DFT results

At the DFT (r2SCAN) level, a regular Si-Si bond near the interface of SiO2 on Si(001) (model 3) (1.5 Å into the Si from interface 1, at a site bonded to 1 O + 3 Si, Fermi level at the VBM of Si) (remark: one site in one model; not checked against measurements) shows a formation energy from the neutral site as built, charge +2 of 1.83 eV and a formation energy from the neutral site as built, charge 0 of 0.00 eV.